DFT results

PBEsol predicts that Pb2AlNbO6 (space group Fm-3m) has a B$_{0}$ of 186 GPa.
PET-OMat-S (machine-learned potential) predicts that Ni$_{4}$Ge (space group P-1) has a B$_{0}$ of 186 GPa.
MACE-MPA-0 (machine-learned potential) gives Rh$_{5}$Pd$_{4}$ (space group I4/mmm) a B$_{0}$ of 203 GPa.
PBEsol gives MgY$_{2}$Ni$_{9}$ (space group R3m) a B$_{0}$ of 152 GPa.
PET-OMAD-S (machine-learned potential) gives Rh$_{2}$Mg$_{2}$Sn (space group P-3m1) a B$_{0}$ of 100 GPa.
vdW-DF-cx gives CdAg$_{3}$ (space group Pm-3m) a B$_{0}$ of 104 GPa.
MACE-MPA-0 (machine-learned potential) predicts that Pb$_{2}$Sn$_{2}$MgS$_{5}$ (space group R3m) has a B$_{0}$ of 55 GPa.
PET-MAD-S 1.6 (machine-learned potential) gives Cs$_{2}$GeCl$_{2}$At$_{2}$ (space group I4/mmm) a B$_{0}$ of 14 GPa.
PBEsol predicts that TaMo$_{15}$ (space group Pm-3m) has a B$_{0}$ of 278 GPa.
MACE-MPA-0 (machine-learned potential) predicts that ordered In$_{0.8}$Al$_{0.2}$P$_{0.6}$Sb$_{0.4}$ (space group Imm2) has a B$_{0}$ of 58 GPa.
MACE-MPA-0+D3(BJ) (machine-learned potential) gives ordered Sc$_{0.2}$Al$_{0.4}$Ga$_{0.4}$N (space group I-4m2) a B$_{0}$ of 169 GPa.
HISS gives ordered Ba$_{0.5}$Ca$_{0.5}$O (space group P4/mmm) a B$_{0}$ of 93 GPa.
optPBE-vdW gives Hg2BeSTe2 (space group I-4m2) a B$_{0}$ of 44 GPa.
r²SCAN predicts that InSiP (space group R3m) has a B$_{0}$ of 74 GPa.
PET-OMat-S (machine-learned potential) gives TiCu2Al (space group P63/mmc) a B$_{0}$ of 129 GPa.
PBEsol predicts that Na$_{9}$PTe$_{3}$ (space group Pm-3m) has a B$_{0}$ of 22 GPa.